Computed values

Task: estimate the ωB97M-V/SMD//B3LYP-D4 result for the aqueous etch step in which acetic acid breaks the Sn-O bond of the SnO₂ model cluster Sn(OH)₃-OSn(OH)₃ (3 further explicit waters, etchant at 1 mol/L, a path on which the metal first binds the new group) (remark: this method missed its lab check; the metal has fewer neighbors than in many solids, so may react far more easily than its film; the metal may hold too few waters; ωB97M-V's barriers on metals are below measured ones; forms with a further bridge, which can be much lower, were left out).
Answer: in vacuo electronic energy contribution to the free energy of activation at 25 °C 44.1 kJ mol⁻¹, continuum solvation component of the Gibbs free energy barrier at 25 °C 3.2 kJ mol⁻¹, ΔZPE‡ at 25 °C -3.5 kJ mol⁻¹, thermal enthalpy contribution to ΔG‡ at 25 °C -2.9 kJ mol⁻¹ and −TΔ‡S (25 °C) 6.9 kJ mol⁻¹

Task: estimate the ωB97M-V/SMD//B3LYP-D4 result for the wet-chemical oxidation of the In-As bond in InAs (In(OH)₂(H₂O)-AsH₂ cluster) by aqueous H₂O₂ containing H₃O⁺ (3 further explicit waters, etchant at 1 mol/L, its parts already together, multistep oxidation) (remark: this method missed its lab check; B3LYP-D4 and ωB97M-V disagree, so the saddle may be misplaced; probably too high, as this functional overestimates saddles with a long O-O bond; the metal has fewer neighbors than in many solids, so may react far more easily than its film; the metal may hold too few waters; ωB97M-V's barriers on metals are below measured ones).
Answer: in vacuo electronic energy contribution to the free energy of activation at 25 °C 165.9 kJ mol⁻¹, continuum solvation component of the Gibbs free energy barrier at 25 °C -31.9 kJ mol⁻¹, thermal enthalpy contribution to ΔG‡ at 25 °C 5.5 kJ mol⁻¹ and −TΔ‡S (25 °C) -14.4 kJ mol⁻¹

Task: estimate the ωB97M-V/SMD//B3LYP-D4 result for the reaction of Si(CH₃)(NH₂)₂–NHSiH₃ (model compound for SiCN) with H₃PO₄ and the H₃O⁺ ion that cleaves the Si–N linkage in water (3 further explicit waters, etchant at 1 mol/L, its parts already together, associative path) (remark: this method missed its lab check; probably overstates the barrier, as another protonated group would leave first; ωB97M-V's Si-N barriers are far below those from measured etch rates).
Answer: in vacuo electronic energy contribution to the free energy of activation at 25 °C 160.0 kJ mol⁻¹, continuum solvation component of the Gibbs free energy barrier at 25 °C -109.0 kJ mol⁻¹, ΔZPE‡ at 25 °C -4.9 kJ mol⁻¹, thermal enthalpy contribution to ΔG‡ at 25 °C -0.2 kJ mol⁻¹ and −TΔ‡S (25 °C) -0.7 kJ mol⁻¹

Q: What does ωB97M-V/SMD//B3LYP-D4 give for acid hydrolysis of the In–P bond in the InP cluster model In(OH)₂(H₂O)-PH₂ by aqueous H₃O⁺ (6 further explicit waters, etchant at 1 mol/L, hydrolysis) (remark: this method missed its lab check; the metal has fewer neighbors than in many solids, so may react far more easily than its film; the metal may hold too few waters; ωB97M-V's barriers on metals are below measured ones)?
A: The in vacuo electronic energy contribution to the free energy of activation at 25 °C is 144.9 kJ mol⁻¹, the continuum solvation component of the Gibbs free energy barrier at 25 °C is -44.7 kJ mol⁻¹, the ΔZPE‡ at 25 °C is -15.1 kJ mol⁻¹, the thermal enthalpy contribution to ΔG‡ at 25 °C is -2.7 kJ mol⁻¹ and the −TΔ‡S (25 °C) is 5.7 kJ mol⁻¹.

Q: What does ωB97M-V/SMD//B3LYP-D4 give for Si-O bond scission in Si(OSiH₃)(CH₃)₂-OSiH₃ (low-k SiCOH cluster model) by aqueous F⁻ in the presence of NH₄⁺ (3 further explicit waters, etchant at 1 mol/L, its parts already together, associative path) (remark: this method missed its lab check)?
A: The in vacuo electronic energy contribution to the free energy of activation at 25 °C is -26.1 kJ mol⁻¹, the continuum solvation component of the Gibbs free energy barrier at 25 °C is 36.1 kJ mol⁻¹, the ΔZPE‡ at 25 °C is 8.9 kJ mol⁻¹, the thermal enthalpy contribution to ΔG‡ at 25 °C is -2.1 kJ mol⁻¹ and the −TΔ‡S (25 °C) is 61.3 kJ mol⁻¹.